First-principles data

When Si on La's site next to Zr on La's site in hexagonal La2O3 in P-3m1 (charge +1, spin 1/2, about Cs symmetry, nucleus: La with 7 O at 2.37 to 2.65 Å, 3.6 Å from the atom with the most spin, mean of 2 alike) is calculated with PBEsol on HSE06 geometries (remark: hardly checked against measurements for such a metal; this charge is never the stable one; the isotropic part lacks core polarization), the A_iso(¹³⁹La) is 8.16 MHz and the anisotropic HF constant b of ¹³⁹La (defined by A∥ = a + 2b) is 4.65 MHz.